DFT results

LiNiSnO4 (Imma); DFT-HSE06 (remark: the magnetic order is undecided); net moment: 0.1 μB per atom